First-principles data

LDA run on rock-salt RbCl (Fm-3m), (001) surface, 10.0 Å film finished: calculated bandgap energy = 4.5 eV [experiment: bulk RbCl (NaCl type, Fm-3m): band gap = 8.2 eV]
HSE03 run on BaPbSn2F8, neutral F vacancy (site 4 of 4) in a sheet, 24-atom cell finished: calculated widest gap in the density of states around E_F = 2.808 eV, calculated energy of the lowest unoccupied state relative to the highest occupied state = 1.770 eV, total spin moment m_s of the cell = 1 μ_B, largest local magnetic moment (spin contribution) = 0.478 μ_B
WC run on Al2 As2 In3 P3 (R3m, No. 160), (11-20) slab, 6.2 Å film (remark: doubtful: it includes the strain energy of another functional's geometry) finished: surface energy γ = 0.8 J/m²
PW91 run on wurtzite GaAs (P63mc, No. 186), (11-20) slab, 4.0 Å film finished: calculated bandgap energy = 1.8 eV [experiment: bulk GaAs (F-43m): band gap = 1.43 eV (bulk)]
MACE-MPA-0 (machine-learned potential) run on HfZrO4 (Pc) finished: ΔE_f = -3.6 eV atom⁻¹
PBE run on Mo1 S1 Se1, chlorine incorporated on the selenium sublattice in a sheet, 25% Cl finished: calculated widest gap in the density of states around E_F = 1.304 eV, calculated energy of the lowest unoccupied state relative to the highest occupied state = 0.000 eV
PBE run on As1 Bi1 Ga1 In1 (R3m, No. 160), lead incorporated on the indium sublattice, 1 in 7 finished: calculated energy of the lowest unoccupied state relative to the highest occupied state = 0.000 eV
HSE06 run on rhombohedral CrCl3, free-standing 2D crystal, 2 layers finished: E_vac − E_VBM = 8.4 eV
PBE+U run on rocksalt HoBi finished: total magnetic moment per atom = 1.9 μB/atom
r²SCAN+D4 run on Bi1 Sb3 Se1 Te5 (Cm, No. 8), arsenic incorporated on the tellurium sublattice (site 1 of 5), 1 in 15 finished: calculated energy of the lowest unoccupied state relative to the highest occupied state = 0.000 eV
PBEsol run on ordered AlAs0.8Sb0.2 (I-4m2, No. 119), (100) slab, 4.1 Å film finished: E_vac − E_VBM = 5.1 eV
MACE-MPA-0 (machine-learned potential) run on Ag1 Cu1 Ni1 Sn1 (F-43m, No. 216) finished: VRH shear modulus G = 25.29 GPa, Hill-averaged Young's modulus = 70.41 GPa, c11 = 116.2 GPa, c12 = 104.9 GPa, c44 = 59.96 GPa
PBEsol run on anatase-type ZrO2, (110) slab, 7.1 Å film finished: E_vac − E_CBM = 2.6 eV [experiment: ZrO2 (phase not stated): electron affinity = 2.4 eV]
PBEsol run on pyrite-type MgF2, (001) slab, 4.9 Å film finished: E_vac − E_CBM = 2.5 eV
PBEsol run on Cd1 Na2 Se4 Sn1 (C2/m, No. 12) finished: V/N = 24 Å³/atom
PBE run on As2 Cu1 Y1 (P4/nmm, No. 129), (100) slab, 7.7 Å film finished: E_vac − E_F = 3.9 eV